DFT results

When Au on the Ni site (Au_{Ni}) in perovskite potassium nickel trifluoride (1 in every 6 substituted) is calculated with LDA+U, the total magnetic moment per cell is 1 μ_B and the largest atomic spin magnetic moment is 1.726 μ_B.